DFT results

Compound, Space group, System, Method, Remark, Result
otherwise H-passivated 4H-SiC(000-1) surface with bilayer-high steps, -, "reaction SiH3* + H* → SiH2* + H2(g) (elimination from an adsorbed fragment; the group's H leaves with the other site's H, and its Si atom bonds to that site) at an atom of a step's edge and a top atom bonded to it (Si-SiH3 and C-H), 2.62 nm² supercell", transition-state theory on ωB97M-V//r²SCAN+rVV10 with a CCSD(T) cluster correction, not checked against measurements, log10(k/s⁻¹) at 1100 °C -1.7; log10(k/s⁻¹) at 1350 °C 0.5; log10(k/s⁻¹) at 1600 °C 2.2
underdense amorphous InGaZnO4 of density 5.24 g/cm³, -, "Ga atom (bonded to 4 O; 3.40 Å from the defect) at an O vacancy holding one H (charge -1; as H on metal; the missing O was bonded to 1 In, 1 Ga and 1 Zn; nearest metals Ga at 1.7 Å, Zn at 1.9 Å, Zn at 2.9 Å, In at 3.2 Å and In at 3.6 Å)", DFT-r2SCAN, "such values missed their lab check; a learned potential made the glass; it may ionize in a larger cell; metals trap two of the electrons, and in HSE06 such forms are almost never as stable as charge +1", ⁷¹Ga NMR quadrupolar coupling parameter C_Q 12.1 MHz; asymmetry parameter of the nuclear quadrupole interaction 0.82
an O vacancy near the interface of amorphous HfO2 on amorphous InGaZn4O7, -, "0.8 Å into the amorphous HfO2 from interface 2, total charge +2, reaction: H in the O vacancy + H on a nearby anion → the vacancy + H2", DFT-HSE06, one path at one site in one model; the reactants have a lower arrangement; the products have a lower arrangement; not checked against measurements, energy change of the reaction (products minus reactants) 0.14 eV
TiN(100) (clean surface), -, "reaction [C4H9O3P]H* + MoF6 → [C4H9O3P]MoF5* + HF at a full inhibitor layer of butylphosphonic acid (bound by BuPO3H2 → PC4H10O3* + ½ H2; 5.6 per nm²), less one molecule per cell,, 1.78 nm² surface unit cell, gas-phase pressure of 10 Pa", transition-state theory on r²SCAN+rVV10, "not checked against measurements; from a constrained structure, not a true saddle; the top may be a constrained point on the way into the layer; with estimated vibrations", log10 of the reactive sticking probability at 400 °C 0.0
amorphous SiO2 surface with an OH density of 4.1 nm⁻², -, "reaction O-[C4H12NSi]* + HfCp2Cl2 → O-Hf(C5H5)2Cl* + [C4H12NSi]Cl (HfCp2Cl2 = dichlorobis(cyclopentadienyl)hafnium) at a full inhibitor layer of bis(dimethylamino)dimethylsilane (bound by SiMe2(NMe2)2 + H* → SiC4H12N* + C2H7N; 2.1 per nm²), less one molecule per cell,, 1.45 nm² surface unit cell, gas-phase pressure of 10 Pa", transition-state theory on r²SCAN+rVV10, not checked against measurements; a spectator ligand has slipped on or left its metal; one patch of a glass that a learned potential made; the reference layer relaxed to a lower form; the slab has a lower form; with estimated vibrations, "log10 of the attempt frequency for reaction from the adsorbed state in s⁻¹ at 250 °C 11.7; log k (base 10, k in s⁻¹) for the surface reaction from the adsorbed state at 250 °C -17.3"
tetragonal YTe2, P4/nmm, r²SCAN geometry, DFT-r2SCAN, "without dispersion, so weakly bound layers or chains may lie too far apart", Fermi velocity averaged over the Fermi surface 13.7 ×10⁵ m/s
"aqueous conversion of [CeF3(H2O)5]⁺ (dodecahedral, singlet) to [CeF3(H2O)4]⁺ (pentagonal bipyramidal, singlet)", -, balanced with H2O(l), ωB97M-V/SMD//B3LYP-D4 with no outer waters, not checked against measurements, ΔG⦵ at 25 °C 1.9 kJ mol⁻¹
clean W(110), -, "WCl5 adsorbed on a full inhibitor layer of (dimethylamino)trimethylsilane (bound by SiMe3(NMe2) → SiC5H14N* + ½ H2; 2.0 per nm²), surface cell area 1.48 nm²", transition-state theory on rev-vdW-DF2//r²SCAN+rVV10, "not checked against measurements; the inhibitors move aside, over an unknown barrier; with estimated vibrations", Arrhenius activation energy for molecular desorption (400 °C) 4.51 eV; decadic logarithm of the molecular desorption rate constant in s⁻¹ at 250 °C -25.9; decadic logarithm of the molecular desorption rate constant in s⁻¹ at 400 °C -16.2; decadic logarithm of the molecular desorption rate constant in s⁻¹ at 550 °C -10.1
isolated system of one neutral lanthanum atom and one neutral osmium atom, -, "energies in the center-of-mass system, collision at zero impact parameter, lowest state found", scalar-relativistic LDA, "not checked against measurements; lacks spin-orbit coupling, which matters here", classical turning point at 1 eV 1.680 Å; classical turning point at 3 eV 1.650 Å; classical turning point at 10 eV 1.568 Å; classical turning point at 30 eV 1.431 Å; classical turning point at 100 eV 1.221 Å; classical turning point at 300 eV 1.005 Å
*CH3CH2CHC → *CH3CHCHC + *H over Ru(0001), -, -, harmonic transition-state theory on rev-vdW-DF2, this method missed its lab check on barriers, "log₁₀ of the forward rate constant kf (s⁻¹) at 200 °C 6.8; log₁₀ of the forward rate constant kf (s⁻¹) at 300 °C 7.9; log₁₀ of the forward rate constant kf (s⁻¹) at 400 °C 8.7; log10 of the reverse rate coefficient in s⁻¹ per surface site at 300 °C, for unit coverages of the reacting species 5.3"
gas-phase reaction CdMe2 + NH3 → CdMe(NH2) + CH4, -, -, r²SCAN-D4//PBE0-D3(BJ), not checked against measurements; a structure keeps a stray imaginary mode; the barrier from the reactants' complex may be much higher, "enthalpy of activation, ΔH‡, at T = 298 K for a single step, with separated reactants as the zero of enthalpy 105.7 kJ mol⁻¹"
Be-Ge co-doped wurtzite AlN with 25% Be and 25% Ge on the cation sites, -, "stress-free, Al24Be12Ge12N48 SQS supercell, one configuration", r²SCAN+rVV10, -, effective coordination of N atoms 3.9; mean bond distance of N to its bonded neighbours 1.854 Å
tetragonal LiAg, I4_1/amd, r²SCAN geometry, DFT-r2SCAN, the lattice has imaginary phonons at 295 K in one or more functionals, Sharvin conductance per unit area through the (001) plane 0.715 ×10¹⁵ S/m²; Sharvin conductance per unit area through the (100) plane 0.671 ×10¹⁵ S/m²; Sharvin conductance per unit area through the (110) plane 0.718 ×10¹⁵ S/m²; Sharvin conductance per unit area through the (101) plane 0.702 ×10¹⁵ S/m²; Sharvin conductance per unit area through the (111) plane 0.689 ×10¹⁵ S/m²
"hydroxylated α-Al2O3(0001), with 15.3 bridging OH per nm²", -, "reaction O-AlMe(OiPr)* + H2O → O-Al(OH)(OiPr)* + CH4 (co-reactant's ligand exchange; following O-H* + AlMe2(OiPr) → O-AlMe(OiPr)* + CH4; the grafted Al is bonded to one O and one OH of the surface), 1.37 nm² cell", ωB97M-V//r²SCAN+rVV10, not checked against measurements, "binding energy before reaction (negative if bound) -0.78 eV; E(separated products) − E(separated reactants) -1.50 eV; energy of the adsorbed products relative to the separated reactants, before desorption -1.75 eV; energy required to desorb the gaseous product 0.24 eV"
an adlayer of Cp on Ni-terminated δ-Ni2Si(100) (axes b < a < c), -, 1.05 nm² cell, rev-vdW-DF2, -, work function at a coverage of 1.0 per nm² 4.44 eV; mean atoms-in-molecules (Bader) net charge per adsorbate at 1.0 per square nanometre -0.25 e; work function at a coverage of 1.9 per nm² 4.14 eV; mean atoms-in-molecules (Bader) net charge per adsorbate at 1.9 per square nanometre -0.30 e; work function at a coverage of 2.9 per nm² 4.21 eV; mean atoms-in-molecules (Bader) net charge per adsorbate at 2.9 per square nanometre -0.29 e
single Re atom on free-standing graphene with a 3-atom vacancy cluster (trivacancy), -, -, RPBE on r²SCAN+rVV10 geometries, the same calculation in r2SCAN+rVV10 missed its lab check; a second code binds it more weakly, "maximum binding energy over all sites, relative to the free atom (positive = bound) 8.07 eV; penetration transition-state energy vs. free atom -7.68 eV"
gas-phase ion-pair formation e⁻ + SbCl2(SMe) → SbCl(SMe)⁺ + Cl⁻ + e⁻, -, -, ωB97M-V//ωB97X-D3(BJ), not checked against measurements, 0 K thermochemical limit for the reaction 7.29 eV
gas-phase CO⁺ formation via e⁻ + FeI2(CO)3 → FeI2(CO)2 + CO⁺ + 2e⁻, -, -, B2GP-PLYP-D3(BJ)//ωB97X-D3(BJ), not checked against measurements; a ground state's spin is unsure, 0 K thermochemical limit for the reaction 14.45 eV
bixbyite In2O3, Ia-3, "interstitial N, in its lowest form at each charge", DFT-HSE06, not checked against measurements, "ΔV_rel (q = +1, EF = EV) 10.6 Å^3; relaxation volume in charge state +1 with the Fermi level at the conduction band minimum 16.6 Å^3"
gaseous Cr(OH)2⁻, -, "sextet, anion of: dihydroxochromium", B2GP-PLYP-D3(BJ)//ωB97X-D3(BJ), -, electronic energy of the S = 3/2 state relative to the S = 5/2 state 0.42 eV
amorphous form of Ga2O3, -, "O atom (bonded to 3 Ga; 3.73 Å from the defect) at interstitial H (charge +1; as a hydroxyl; nearest metals Ga at 2.3 Å, Ga at 2.4 Å, Ga at 2.4 Å, Ga at 2.8 Å and Ga at 3.0 Å)", DFT-r2SCAN, such values missed their lab check; a learned potential made the glass, ¹⁷O quadrupole coupling C_Q (eQV_zz/h) 4.04 MHz; asymmetry parameter of the nuclear quadrupole interaction 0.71
SiH2N(C(CH3)(NCH3))(CH3) adsorbed on Si-terminated CoSi2(111), -, -, rev-vdW-DF2, -, d_max(Si-H) within the adsorbate 1.51 Å
electron-induced heterolytic cleavage CF3OCF=CF2 → CF3OCCF2⁺ + F⁻ in the gas phase, -, parent molecule: perfluoro(methyl vinyl ether), CCSD(T)//ωB97X-D3(BJ), not checked against measurements, 0 K thermochemical limit for the reaction 10.86 eV
gaseous PtCl4, -, name: platinum tetrachloride, PBE0-D3(BJ)//ωB97X-D3(BJ), not checked against measurements, vertical IE 10.55 eV; vertical EA 4.85 eV; electron affinity E(optimized neutral) − E(optimized anion) 4.96 eV; anion vertical electron detachment energy (VEDE) 5.08 eV